We ran r2SCAN on orthorhombic Rh5Ga2Si [Pbam] and found that its ΔE for Ga(s) release is 1.59 eV/atom. We ran r2SCAN on orthorhombic Rh6Ga3Si [Pmn2_1] (remark: the crystal is unstable) and found that its ΔE for Ga(s) release is 1.01 eV/atom. We ran r2SCAN on cubic RuRh3Ga4 [Im-3m] and found that its ΔE for Ga(s) release is 1.04 eV/atom.